Calculated properties

| crystal | symmetry | case | method | remark | result |
|---|---|---|---|---|---|
| Co5 O14 Si2 Ta2 | P1̄ | - | r2SCAN+U+rVV10 | - | energy per unit area required to peel a layer from the bulk 17.6 meV/Å² |
| Cs2 Hf2 O5 | C2/m | - | r2SCAN+rVV10 | - | compression modulus 64 GPa |
| Bi2 F4 S1 | R3̄m | - | r2SCAN+rVV10 | - | D_calc 8.39 g/cm3; E_hull (compound itself excluded from the hull) 61 meV/atom; atomisation energy per atom 3.76 eV/atom |
| MgHgSe2 | R-3m | - | r2SCAN | - | calculated E_g 1.27 eV |
| arsenious oxide | P2₁ | Ge atom occupying an As lattice site (Ge_As) | r2SCAN+rVV10, against HSE06's band edges | - | depth of the defect's deepest level from the nearer band edge 1.62 eV; E_C − E_D 2.69 eV; acceptor CTL w.r.t. VBM 1.62 eV; defect capture barrier E_b (classical) 0.89 eV; acceptor-related photoluminescence band maximum ħω_max 1.92 eV |
| Lu2Te3 | Fddd | (001) surface | the study of adsorption in HSE06+D4 (starting from r2SCAN's structures) | - | CO adsorption energy (HSE06+D4) -0.69 eV |
| beta-MoGe2 | I4/mmm | (110) surface | r2SCAN | - | surface energy σ 1.85 J m-2 |
| Cs1 O8 Sc1 W2 | P3̄m1 | - | r2SCAN | - | ΔE_f -2.71 eV/atom |
| Co1 O4 V1 | P2/c | - | r2SCAN+U | - | calculated direct band gap 0.83 eV |
| Ni1 Pd3 Si4 | Pm | neutral vacant Ni site (Va_Ni), Ni-rich | r2SCAN | - | E_form 1.88 eV |
| Al3 Cs3 Rb1 S8 Tl1 | C2 | - | r2SCAN, without spin-orbit coupling, over all directions | - | m_e* 1.41 m₀ |
| N5 Rb1 Zr4 | R3̄m | - | r2SCAN | - | magnetic moment 0.00 μ_B/atom |
| Ruddlesden-Popper Sr₂HfO₄ (001) | I4/mmm | - | r2SCAN | - | E_vac − E_VBM 4.52 eV |
| K1 Si1 Te2 | P4̄2₁c | - | r2SCAN+rVV10 | - | magnetic moment 0.00 μ_B/atom |
| As2 La1 Pd5 Rb2 | Cmcm | - | r2SCAN | - | compression modulus 42 GPa |
| ZrSiSe | P4/nmm | (001) surface | r2SCAN | on (001), next to Se and Zr | activation barrier E_a for dissociative adsorption of H₂(g) calculated with the r2SCAN functional 2.12 eV; E_TS for H₂ dissociation in r2SCAN 2.12 eV; r2SCAN final-state (FS) energy of H₂ split into neighbouring adsorbates 1.86 eV |
| Heusler MgNi₂In (110) | Fm3̄m | - | RPBE | - | energy of nitrogen adsorption with the revised Perdew–Burke–Ernzerhof (RPBE) functional -0.22 eV; energy of oxygen adsorption with the revised Perdew–Burke–Ernzerhof (RPBE) functional -0.44 eV; nitrogen adsorption energy minus oxygen adsorption energy calculated with the RPBE functional 0.22 eV |
| strontium metaborate | P2₁/c | - | a search for surface states (r2SCAN) | may differ on a face or cut of like energy | calculated energy range of the band gap covered by surface states 1.34 eV; calculated in-gap extent of occupied surface states above the bulk VBM 0.05 eV; calculated intrusion of empty surface bands into the bulk gap 1.30 eV |
| TiNb2B6 | P6/mmm | - | r2SCAN | - | D_calc 6.12 g/cm3; E_hull (compound itself excluded from the hull) -2 meV/atom; atomisation energy per atom 6.96 eV/atom; N(E_F) 0.24 per eV per atom |
| Ca2 Pt1 Si1 | Cmcm | - | r2SCAN | - | V/N 21.9 Å³ per atom |
| Ba1 Cd18 Se36 Zn17 | Fmm2 | - | HSEsol | - | V/N 25.5 Å³ per atom |
| Cr1 O6 Y2 | P4₂/nnm | - | r2SCAN | - | magnetic moment 0.00 μ_B/atom |
| Na2BiCu4O8 | P2/c | - | r2SCAN | the magnetic order is undecided | magnetic moment 0.07 μ_B/atom |
| K1 O12 Pb4 V3 (0001) | P3̄ | - | r2SCAN | - | E_vac − E_VBM 6.21 eV |
| Ba1 K4 S12 Y6 | C2/m | - | r2SCAN+rVV10 | - | compression modulus 44 GPa |
| Ba1 Ca1 H6 K1 Li1 | F4̄3m | - | r2SCAN | - | shear modulus G 22 GPa; E-modulus 53 GPa |
| TaVO5 | P21/c | - | r2SCAN+U+rVV10 | - | ΔE_f -2.73 eV/atom |
| ZnScGaTiO6 | P-1 | - | r2SCAN | - | V/N 11.4 Å³ per atom |
| Li2 Na1 Nb1 O12 Si4 | P2/c | - | r2SCAN | - | Wulff shape flatness 1.53; largest {hkl} Wulff area fraction 42 %; Wulff-averaged surface energy 0.85 J m-2; E_form (5 nm NP) -2.739 eV/atom |
| Ni16CuGa15 | Fm-3m | - | r2SCAN | - | D_calc 8.97 g/cm3; E_hull (compound itself excluded from the hull) 34 meV/atom; atomisation energy per atom 4.13 eV/atom; N(E_F) 0.43 per eV per atom |
| C2 Re1 Ti1 | P6₃/mmc | - | r2SCAN | - | magnetic moment 0.00 μ_B/atom |
| Nb1 Sb1 Si1 | P4/nmm | - | r2SCAN | - | V/N 18.3 Å³ per atom |